formula & space group & case & theory & result \\
\hline
As₅P & - & sheet & PBEsol & lowest optical phonon at the zone centre (negative if imaginary) -56.27 cm⁻¹ \\
YbNaF₃ & Pm3̄m & - & r2SCAN & density 5.308 g/cm³; mean distance to the nearest neighbour 2.325 Å; lattice constant a 4.294 Å; mean distance from the Na site to its 12 nearest neighbours 3.036 Å \\